First-principles data

CsTiO4B [P3] | r²SCAN | formation energy: -2.78 eV atom⁻¹
IO2F [P212121] | r2SCAN+rVV10 | formation energy: -0.75 eV atom⁻¹
barium platinum hydride BaPtH2 [P4/mmm] | r²SCAN | formation energy: -0.64 eV atom⁻¹
potassium lead oxide K2Pb2O3 [R32] | r²SCAN | formation energy: -1.38 eV atom⁻¹
mercury zinc oxide HgZn4O5 [C2/c] | r²SCAN | formation energy: -1.36 eV atom⁻¹
NaHSe [Pmn21] | GGA-PBEsol | formation energy: -0.58 eV atom⁻¹ [measured: NaHSe (II, R-3m): formation enthalpy = -27.8 kcal/mol]
intermetallic Tc2Al3 [P-3m1] | r2SCAN+rVV10 | formation energy: -0.15 eV atom⁻¹
lithium mercury telluride Li2Hg2Te3 [Imm2] | r²SCAN | formation energy: -0.59 eV atom⁻¹
cerium cadmium nitride CeCdN2 [P3m1] | r²SCAN | formation energy: -0.83 eV atom⁻¹
SrTiN2 [P4/nmm] | r²SCAN | formation energy: -1.62 eV atom⁻¹
K4OBr2 [I4/mmm] | vdW-DF-cx | formation energy: -1.53 eV atom⁻¹
Sn4As3I [R-3m] | r2SCAN+rVV10 | formation energy: -0.11 eV atom⁻¹
UIr3B2 [P6/mmm] | r2SCAN+rVV10 | formation energy: -0.59 eV atom⁻¹
barium magnesium silicide BaMgSi [P4/nmm] | r²SCAN | formation energy: -0.48 eV atom⁻¹
HgHCO3 [P-1] | HSE06+D3 | formation energy: -1.06 eV atom⁻¹
Ba9V2O8(PO4)4 [P-3m1] | r²SCAN | formation energy: -3.15 eV atom⁻¹